DFT results

cubic Li₈Na₄HgPb₃ (Pm3̄m, #221) / RPBE (remark: doubtful: it includes the strain energy of another functional's geometry) / formation energy referenced to the Fm3̄m phases of Li₂NaPb and Li₂NaHg: 2.255 meV/atom